DFT results

MgCuAl2 (010) (Cmcm), thickness t = 4.6 Å | PBE+D3 | surface energy 1.35 J/m^2
anti-CdI2-type Ti2O (10-10) (P-3m1), thickness t = 10.2 Å | GGA-PBE (remark: doubtful: it includes the strain energy of another functional's geometry) | surface energy 2.63 J/m^2
LaSb2 (110) (Cmce), thickness t = 4.4 Å | PET-OMat-S (machine-learned potential) | surface energy 0.41 J/m^2
rhombohedral Al4C3 (R-3m), (11-20) surface, 8.3 Å film | rev-vdW-DF2 (remark: doubtful: it includes the strain energy of another functional's geometry) | surface energy 2.07 J/m^2
NbMo2CN2 (11-20) (P3m1), thickness t = 7.3 Å | PET-OMAD-S (machine-learned potential) | surface energy 2.73 J/m^2
HfTaC2 (11-20) (R-3m), thickness t = 9.6 Å | SevenNet-0 (machine-learned potential) | surface energy 2.90 J/m^2
VO2(B) (C2/m), (100) surface, thickness t = 17.2 Å | GGA-PBEsol (remark: doubtful: it includes the strain energy of another functional's geometry) | surface energy 0.91 J/m^2
wurtzite AlAs (11-20) (P63mc), thickness t = 12.0 Å | GGA-PBEsol | surface energy 0.73 J/m^2
ordered W0.5Mo0.5 (010) (Cmme), thickness t = 8.9 Å | r2SCAN meta-GGA (remark: doubtful: it includes the strain energy of another functional's geometry) | surface energy 3.26 J/m^2
ScNbSi2 (100) (Pmn21), thickness t = 5.5 Å | DFT-LDA (remark: doubtful: it includes the strain energy of another functional's geometry) | surface energy 2.15 J/m^2
Nb2Cr2CN (P21/m), (010) surface, 6.1 Å film | MACE-MPA-0 (machine-learned potential) | surface energy 2.66 J/m^2
zinc-blende GaSb (110), thickness t = 17.1 Å | DFT-LDA | surface energy 0.66 J/m^2
Ge3C (10-10) (P63mc), thickness t = 9.3 Å | MACE-MPA-0 (machine-learned potential) | surface energy 0.57 J/m^2
dhcp Co (0001), thickness t = 9.9 Å | MEAM (force field) | surface energy 2.10 J/m^2; vs measured: Co (phase not stated): mean surface energy = 2.282 J/m² (high temperature, printed temperature unit doubtful)
alpha-HAlO2 (110), thickness t = 4.1 Å | PBE+D4 (remark: doubtful: it includes the strain energy of another functional's geometry) | surface energy 1.42 J/m^2; vs measured: HAlO2 (boehmite, Cmcm): mean surface energy = 0.5 J/m²
NbVAs4 (010) (Cm), thickness t = 5.0 Å | GGA-PBE | surface energy 1.48 J/m^2
ordered Hf0.5Zr0.5 (11-20) (P-6m2), thickness t = 9.5 Å | PET-OMat-S (machine-learned potential) | surface energy 1.75 J/m^2
ordered Hf0.5Zr0.5O2 (010) (Pmmn), thickness t = 5.4 Å | GGA-PBE (remark: doubtful: it includes the strain energy of another functional's geometry) | surface energy 1.62 J/m^2
AuCd3 (111) (Pm-3m), thickness t = 7.4 Å | revPBE (remark: doubtful: it includes the strain energy of another functional's geometry) | surface energy 0.03 J/m^2
GaAlPSb (R3m), (11-20) surface, 4.1 Å film | PET-MAD-S 1.6 (machine-learned potential) | surface energy 0.55 J/m^2
NiAs-type CrSb (P63/mmc), (11-20) surface, 6.0 Å film | revPBE (remark: doubtful: it includes the strain energy of another functional's geometry) | surface energy 0.99 J/m^2
GaAlAsSb (P3m1), (11-20) surface, 8.5 Å film | GGA-PBE | surface energy 0.40 J/m^2
SnSb (110) (P4/mmm), thickness t = 8.7 Å | PET-OMat-S (machine-learned potential) | surface energy 0.32 J/m^2
chalcopyrite CuInS2 (110), thickness t = 5.8 Å | MACE-MPA-0 (machine-learned potential) | surface energy 0.41 J/m^2